DFT results

compound, symmetry, system, functional, remark, result
Q³ α-cristobalite SiO2(101) surface (4.9 SiOH nm⁻²), -, "band of the Si-O stretch of O bonded to Hf and Si (mixed with the Hf-O stretch of O bonded to Hf and Si; one mode per cell) at the reacting site after the step O-HfI3* + H2O → O-HfI2(OH)* + HI (earlier: HfI4 binds at O-H and loses I as HI), supercell cross-section 1.6 nm²", rev-vdW-DF2, such values missed their lab check in r2SCAN+rVV10; the product may have lower forms, harmonic wavenumber 981 cm-1
clean Si(111)-2×2 with adatoms, -, "band of the Si-H stretch of SiH bonded to two Cl and Si (one mode per cell) at the reacting site after the step SiH2Cl2(g) → SiHCl2* + H* (at an adatom and the nearest rest atom (bare Si and bare Si)), supercell cross-section 1.5 nm²", r2SCAN+rVV10, the product may have lower forms, harmonic wavenumber 2225 cm-1; anharmonic wavenumber (Morse estimate) 2146 cm-1; harmonic wavenumber with D in place of H 1602 cm-1
bare m-HfO2(-111), -, "band of the antisymmetric C-H stretch of CH3 bonded to Si (3 modes per cell) at the reacting site after the step SiMe2(NMe2)2 → SiMe2(NMe2)* + NMe2*, supercell cross-section 1.3 nm²", rev-vdW-DF2, such values missed their lab check in r2SCAN+rVV10; the product may have lower forms, harmonic wavenumber (intensity-weighted mean) 3015 cm-1
zinc-blende GaAs, F-43m, "Ga on As's site next to interstitial Li, charge -1, C3v symmetry, local vibrational mode: the 2nd highest of 3, 2-fold degenerate", HSE06 at r2SCAN's lattice, -, "harmonic wavenumber (64-site cell, one k-point) 337 cm-1"
amorphous InGaZnO4 with a surface OH density of 6.9 nm⁻², -, "band of the O-H stretch of weakly hydrogen-bonded OH bonded to Ga (one mode per cell) at the reacting site before the step O-H* + HfCl4 → O-HfCl3* + HCl, supercell cross-section 1.2 nm²", rev-vdW-DF2, "such values missed their lab check in r2SCAN+rVV10; one small patch, and a learned potential made the glass", harmonic wavenumber 3661 cm-1
"NH2/NH-terminated β-Si3N4(0001) (6.0 NH2 nm⁻², 6.0 NH nm⁻²)", -, "band of the antisymmetric N-C stretch of CH3 bonded to N (one mode per cell) at the reacting site after the step N-H* + Mo(NtBu)2(NMe2)2 → N-Mo(NtBu)2(NMe2)* + HNMe2, supercell cross-section 1.5 nm²", r2SCAN+rVV10, such values missed their lab check in r2SCAN+rVV10; the product may have lower forms, harmonic wavenumber 1182 cm-1